Computed values

Task: estimate the HSE06 on r2SCAN geometries result for an O atom (bonded to 3 In and 1 Ga; 3.37 Å from the defect) at an O vacancy holding one H (charge -1; as H on metal; the missing O was bonded to 2 In and 1 Zn; nearest metals In at 1.4 Å, In at 2.4 Å, Zn at 2.6 Å, Ga at 3.1 Å and In at 3.7 Å) in amorphous InGaZnO4 of low density (4.75 g/cm³) (remark: such values missed their lab check; a learned potential made the glass; metals trap two of the electrons, and in HSE06 such forms are almost never as stable as charge +1).
Answer: quadrupole coupling C_Q of ¹⁷O 2.53 MHz

Q: What does r²SCAN give for an O atom (bonded to 4 Zn; 3.27 Å from the defect) at interstitial H (charge +1; as a hydroxyl; nearest metals Zn at 2.4 Å, Zn at 2.5 Å, Zn at 2.7 Å, Ga at 2.9 Å and In at 2.9 Å) in a-InGaZnO (In:Ga:Zn = 1:3:6) (remark: such values missed their lab check; a learned potential made the glass)?
A: The quadrupole coupling C_Q of ¹⁷O is -0.48 MHz and the field-gradient asymmetry η is 0.87.

Q: What does r2SCAN with semicore states give for an O atom (bonded to 2 In, 1 Ga and 1 Zn at 1.87 to 2.27 Å) in amorphous In-Ga-Zn oxide (In:Ga:Zn = 3:1:1) (defect-free, quenched sample 3) (remark: such values missed their lab check; a learned potential made the glass)?
A: The quadrupole coupling C_Q of ¹⁷O is -1.68 MHz.

Task: estimate the LAK on r2SCAN geometries result for an O atom (bonded to 3 In; 3.06 Å from the defect) at interstitial H (charge +1; as a hydroxyl; nearest metals In at 2.5 Å, In at 2.5 Å, In at 3.0 Å, In at 3.0 Å and In at 3.0 Å) in a-InGaZnO (In:Ga:Zn = 5:1:3) (remark: such values missed their lab check; a learned potential made the glass).
Answer: quadrupole coupling C_Q of ¹⁷O 5.79 MHz

Task: estimate the r²SCAN result for an O atom (bonded to 2 In and 1 Zn; to 3 In and 1 Zn without the defect; 2.41 Å from the defect) at an O vacancy (charge +2; the missing O was bonded to 3 In and 1 Zn; nearest metals Zn at 1.9 Å, In at 2.3 Å, In at 2.4 Å, In at 2.6 Å and In at 3.4 Å) in a-InGaZnO (In:Ga:Zn = 3:1:2) (remark: such values missed their lab check; a learned potential made the glass; includes a lasting rearrangement of the glass).
Answer: quadrupole coupling C_Q of ¹⁷O 3.78 MHz and field-gradient asymmetry η 0.85

Q: What does r²SCAN give for an O atom (bonded to 2 In, 1 Ga and 1 Zn; 3.17 Å from the defect) at an O vacancy (charge 0; the missing O was bonded to 1 In, 1 Ga and 2 Zn; nearest metals Ga at 1.7 Å, Zn at 1.9 Å, Zn at 2.0 Å, In at 2.9 Å and Ga at 3.2 Å) in amorphous In-Ga-Zn oxide (In:Ga:Zn = 4:2:3) (remark: such values missed their lab check; a learned potential made the glass)?
A: The quadrupole coupling C_Q of ¹⁷O is -4.13 MHz and the field-gradient asymmetry η is 0.42.

Task: estimate the r²SCAN result for an O atom (bonded to 1 In, 1 Ga and 1 Zn; to 2 In, 1 Ga and 1 Zn without the defect; 3.12 Å from the defect) at interstitial H (charge -1; as a hydroxyl; nearest metals Ga at 2.4 Å, Ga at 2.7 Å, In at 2.7 Å, Ga at 2.8 Å and Ga at 3.1 Å) in a-InGaZnO (In:Ga:Zn = 2:1:1) (remark: such values missed their lab check; a learned potential made the glass; the structure isn't a minimum in HSE06; it may ionize in a larger cell; metals trap two of the electrons, and in HSE06 such forms are almost never as stable as charge +1; the sign means little, as η is near 1).
Answer: quadrupole coupling C_Q of ¹⁷O 4.05 MHz and field-gradient asymmetry η 0.95

Q: What does HSE06 on r2SCAN geometries give for an O atom (bonded to 2 In and 2 Zn at 2.06 to 2.14 Å) in a-InGaZnO (In:Ga:Zn = 1:2:1) (pristine, quenched model 3) (remark: such values missed their lab check; a learned potential made the glass)?
A: The quadrupole coupling C_Q of ¹⁷O is 1.95 MHz.

Task: estimate the LAK on r2SCAN geometries result for an O atom (bonded to 2 In and 2 Zn at 1.98 to 2.14 Å) in a-InGaZnO (In:Ga:Zn = 10:1:1) (pristine, quenched model 4) (remark: such values missed their lab check; a learned potential made the glass).
Answer: quadrupole coupling C_Q of ¹⁷O -1.74 MHz

Task: estimate the r²SCAN result for an O atom (bonded to 2 Ga and 2 Zn at 1.92 to 2.24 Å) in gallium zinc oxide (amorphous, 1 Ga per 2 Zn) (pristine, quenched model 1) (remark: such values missed their lab check; a learned potential made the glass).
Answer: quadrupole coupling C_Q of ¹⁷O -3.19 MHz and field-gradient asymmetry η 0.81

Task: estimate the HSE06 on r2SCAN geometries result for an O atom (bonded to 4 Zn; 3.80 Å from the defect) at interstitial H (charge +1; as a hydroxyl; nearest metals Ga at 2.3 Å, Zn at 2.6 Å, Ga at 2.7 Å, Zn at 2.9 Å and Zn at 3.1 Å) in gallium zinc oxide (amorphous, 1 Ga per 5 Zn) (remark: such values missed their lab check; a learned potential made the glass).
Answer: quadrupole coupling C_Q of ¹⁷O 2.91 MHz

Task: estimate the HSE06 on r2SCAN geometries result for an O atom (bonded to 1 In and 2 Ga; 1.70 Å from the defect) at interstitial H (charge -1; as a hydroxyl; nearest metals Ga at 2.4 Å, In at 2.4 Å, Ga at 2.4 Å, In at 2.7 Å and Ga at 2.7 Å) in indium gallium oxide (amorphous, 2 In per 1 Ga) (remark: such values missed their lab check; a learned potential made the glass; the structure isn't a minimum in HSE06; metals trap two of the electrons, and in HSE06 such forms are almost never as stable as charge +1).
Answer: quadrupole coupling C_Q of ¹⁷O -3.98 MHz

Task: estimate the LAK on r2SCAN geometries result for an O atom (bonded to 1 In, 1 Ga and 2 Zn; 3.76 Å from the defect) at interstitial H (charge -1; as H on metal; nearest metals Zn at 1.8 Å, In at 1.9 Å, Ga at 2.7 Å, In at 3.2 Å and Ga at 3.2 Å) in a-InGaZnO (In:Ga:Zn = 1:3:2) (remark: such values missed their lab check; a learned potential made the glass; usually not the lowest form at this charge).
Answer: quadrupole coupling C_Q of ¹⁷O -3.54 MHz

Q: What does HSE06 on r2SCAN geometries give for an O atom (bonded to 3 In and 1 Zn; 3.64 Å from the defect) at an O vacancy (charge +2; the missing O was bonded to 3 In; nearest metals In at 2.2 Å, In at 2.2 Å, In at 2.8 Å, In at 3.3 Å and In at 3.6 Å) in indium zinc oxide (amorphous, 2 In per 1 Zn) (remark: such values missed their lab check; a learned potential made the glass; includes a lasting rearrangement of the glass)?
A: The quadrupole coupling C_Q of ¹⁷O is 4.33 MHz.

Task: estimate the r2SCAN with semicore states result for an O atom (bonded to 1 In and 2 Ga at 1.84 to 2.25 Å) in a-InGaZnO (In:Ga:Zn = 1:4:1) (pristine, quenched model 2) (remark: such values missed their lab check; a learned potential made the glass).
Answer: quadrupole coupling C_Q of ¹⁷O -5.34 MHz

Task: estimate the LAK on r2SCAN geometries result for an O atom (bonded to 3 In and 1 Ga at 1.81 to 2.61 Å) in a-InGaZnO (In:Ga:Zn = 3:2:1) (pristine, quenched model 1) (remark: such values missed their lab check; a learned potential made the glass).
Answer: quadrupole coupling C_Q of ¹⁷O -2.90 MHz